Simulation summary

When F interstitial at the Σ3 (111)[1-10] symmetric tilt grain boundary in CsCl-type IrAl (most stable interstitial site that displaces no host atom, one solute atom per 0.62 nm²) is calculated with r2SCAN (remark: not checked against measurements), the solute segregation energy from a bulk interstitial position in IrAl (negative for binding) is -2.85 eV.